DFT results

[r²SCAN] amorphous indium gallium zinc oxide with an atomic ratio of In:Ga:Zn = 5:1:6, Zn atom (bonded to 4 O; 2.40 Å from the defect) at interstitial H (charge -1; as a hydroxyl; nearest metals Zn at 2.2 Å, Zn at 2.4 Å, In at 2.5 Å, Zn at 2.7 Å and In at 2.7 Å) (remark: such values missed their lab check; a learned potential made the glass; it may ionize in a larger cell; metals trap two of the electrons, and in HSE06 such forms are almost never as stable as charge +1): quadrupole coupling C_Q of ⁶⁷Zn = -9.3 MHz, field-gradient asymmetry η = 0.09
[ωB97M-V//ωB97X-D3(BJ)] gas-phase dissociation Pd(OH)(hfac)⁺ → Pd(OH)⁺ + hfac, hfac: hexafluoroacetylacetonato (remark: not checked against measurements): dissociation energy at 0 K = 2.48 eV
[HSE06 on r2SCAN geometries] amorphous In-Zn oxide (In:Zn = 1:3), O atom (bonded to 3 In and 1 Zn; 2.75 Å from the defect) at interstitial H (charge +1; as a hydroxyl; nearest metals Zn at 2.3 Å, In at 2.5 Å, In at 2.5 Å, In at 2.7 Å and In at 2.8 Å) (remark: such values missed their lab check; a learned potential made the glass): quadrupole coupling C_Q of ¹⁷O = -2.03 MHz
[ωB97M-V/SMD//B3LYP-D4] aqueous AlCl2(H2O)-SbH2 + H3PO4 reaction (Al–Sb cleavage, AlSb cluster model), microsolvated by 3 extra waters, 1 mol/L etchant, metal binds the entering ligand first (remark: this method missed its lab check; the metal has fewer neighbors than in many solids, so may react far more easily than its film; the metal may hold too few waters; ωB97M-V's barriers on metals are below measured ones): gas-phase electronic part of the Gibbs energy barrier at 25 °C = 96.8 kJ/mol, continuum solvation part of the Gibbs energy barrier at 25 °C = -61.4 kJ/mol, zero-point part of the Gibbs energy barrier at 25 °C = -5.4 kJ/mol, thermal enthalpy part of the Gibbs energy barrier at 25 °C = -2.2 kJ/mol, entropic (-TΔS) part of the Gibbs energy barrier at 25 °C = 5.4 kJ/mol
[r²SCAN] an extra Ir atom in amorphous Si2N2O, charge +1, Fermi level at mid-gap, mean over cells' lowest sites (remark: not checked against measurements; a learned potential made the glass; the guest binds to a flaw of the glass in some cells): solution energy (against bulk Ir) = 3.87 eV, solution energy (against a free Ir atom) = -3.23 eV
[RPBE//r2SCAN+rVV10] rearranged form of bare monoclinic ZrO2(001), after replacing 5.6 O per nm² by S, reaction O(surface) + 1/2 S2(g) → S(surface) + 1/2 O2(g), 1.07 nm² cell (remark: not checked against measurements; a rebuilt layer, which a real surface needn't reach): mean reaction energy (from zero up to this coverage) = 1.73 eV
[r²SCAN] cadmium telluride (CdTe), Pb_Cd, total spin moment of 0 μB in the +2 charge state and 1 μB in the +1 charge state (remark: one charge would lose its carrier to a band; such values missed their lab check): relaxation energy (charge +2, from the geometry of charge +1) = 0.16 eV, Huang Rhys factor (charge +2, from the geometry of charge +1) = 13, effective phonon energy (charge +2, along the +2/+1 configuration coordinate) = 11 meV, relaxation energy (charge +1, from the geometry of charge +2) = 0.22 eV, Huang Rhys factor (charge +1, from the geometry of charge +2) = 17, effective phonon energy (charge +1, along the +2/+1 configuration coordinate) = 12 meV
[HSE06] V_O with added H near the a-HfO2/a-Al2O3 interface, at a depth of 5.0 Å in amorphous Al2O3 from interface 1 (remark: one site in one model; this method missed its lab check): isotropic Al-27 hyperfine coupling of the atom with the most spin (charge state 0) = 869.0 MHz
[PBEsol] cobalt (Co) (P63/mmc, no. 194), unsupported 1.7-nm-thick nanosheet with (10-10) faces, made, 16-atomic-layer slab, Co-terminated on both sides with an unrelaxed first interlayer spacing of 0.71 Å: largest atomic magnetic moment = 1.76 μB, lowest atomic magnetic moment (negative if opposed to the largest) = 1.56 μB, net sum of the atomic magnetic moments (per 16-atom cell) = 25.72 μB
[r2SCAN ΔSCF on r2SCAN+rVV10 geometries] symmetrically dimerized bare diamond(100)(2×1) surface, C atom (in C8H23HfN4; bonded to 3 H and N; one of 7 alike) of reacted Hf(NMe2)4 (split into C8H23HfN4 (on C) and H (on C)), at a coverage of 0.99/nm² (remark: not checked against measurements; other products may be lower): core-level C 1s binding-energy shift (relative to C bonded to 3 H and N in gaseous Hf(NMe2)4, a mean over 8 such atoms) = 0.15 eV, initial-state part of the C 1s shift (relative to C bonded to 3 H and N in gaseous Hf(NMe2)4, a mean over 8 such atoms) = 1.25 eV, final-state (screening) part of the C 1s shift (relative to C bonded to 3 H and N in gaseous Hf(NMe2)4, a mean over 8 such atoms) = -1.10 eV
[LDA] polar orthorhombic (Pca21) Hf0.5Zr0.5O2 with Ta on 12.5% of the cation sites and N on 6.25% of the anion sites, stress-free, one quasi-random Hf14Zr14Ta4O60N4 cell, single domain, axis 1 the long one and 3 along the polarization as counted from fluorite (remark: not checked against measurements): elastic constant C44 = 91 GPa, elastic constant C55 = 98 GPa, elastic constant C66 = 138 GPa
[B2GP-PLYP-D3(BJ)//ωB97X-D3(BJ)] gas-phase dissociative ionization e⁻ + Sn(SMe)4 → Sn(SMe)3 + SMe⁺ (rearranged) + 2 e⁻ (remark: not checked against measurements): thermochemical threshold energy at 0 K = 10.71 eV
[rev-vdW-DF2//r2SCAN+rVV10] WCl5 on a fluorinated β-Ga2O3(010) slab with 2.9 terminal and 8.7 bridging F per square nanometre, intact molecule, surface coverage 0.73 nm^-2 (remark: not checked against measurements; the surface is metastable, as it has a lower form; at best metastable, as a reacted form is lower in r2SCAN+rVV10; a bond of the surface opens): adsorption energy (negative if bound) = -1.84 eV
[rev-vdW-DF2] clean p(2×2)-reconstructed Si(100) surface with asymmetric dimers, band of the C-H stretch of CH bonded to two C and Hf (5 modes per cell) at the reacting site after the step HfCp(NMe2)3 → Hf(C5H5)(NMe2)2* + NMe2*, 1.2 nm² surface cell (remark: the product may have lower forms): mean length of the stretching bonds = 1.091 Å
[r2SCAN+rVV10] SiO2(101) (α-cristobalite, 4.9 single silanols/nm²), band of the Si-O stretch of O bonded to Mo and Si (mixed with the bend of OH bonded to Si; one mode per cell) at the reacting site after the step O-H* + Mo(NMe2)4 → O-Mo(NMe2)3* + HNMe2, 1.6 nm² surface cell (remark: the product may have lower forms): mean length of the stretching bonds = 1.597 Å, Cartesian force constant between the bond's two atoms (along the bond) = 27.3 eV/Å², share of the named motion in the band = 40 %
[LDA] layered hexagonal (held flat) AlN with Sr on 12.5% of the cation sites and Si on 12.5% of the cation sites, stress-free, one quasi-random Al36Sr6Si6N48 cell (remark: not checked against measurements): energy relative to the wurtzite phase = 296.0 meV per formula unit